We ran r²SCAN+D3(BJ) on C16H22Br6F2Sb2Sn (P-1) and found that its lowest optical phonon at the zone centre (negative if imaginary) is 26.45 cm⁻¹, its mean electronic relative permittivity is 3.075 and its long-wavelength refractive index (mean over directions) is 1.754.
When Au4Cu4Ru (I4/mmm) is calculated with GGA-PBEsol, the lowest optical phonon at the zone centre (negative if imaginary) is 34.56 cm⁻¹.
We ran GGA-PBEsol on CoPt7 (Fm-3m) and found that its lowest optical phonon at the zone centre (negative if imaginary) is 76.61 cm⁻¹.
When C10H12N2O8S2 (P-1) (at 1 GPa) is calculated with r²SCAN+D3(BJ), the lowest optical phonon at the zone centre (negative if imaginary) is 61.23 cm⁻¹.
When ordered Hf0.75Ti0.25Fe2 (R3m) is calculated with GGA-PBEsol (remark: doubtful), the lowest optical phonon at the zone centre (negative if imaginary) is 83.53 cm⁻¹.
We ran PET-OMAD-S+D3(BJ) (machine-learned potential) on ordered Sr1.5Ca1.5As2Bi (P-62m) and found that its lowest optical phonon at the zone centre (negative if imaginary) is 52.88 cm⁻¹.
We ran SevenNet-0+D3(BJ) (machine-learned potential) on PbCsSiO3F (P-6m2) and found that its lowest optical phonon at the zone centre (negative if imaginary) is -172.4 cm⁻¹.
When Fe2Y (Fd-3m) is calculated with r²SCAN (remark: doubtful), the lowest optical phonon at the zone centre (negative if imaginary) is 142.5 cm⁻¹.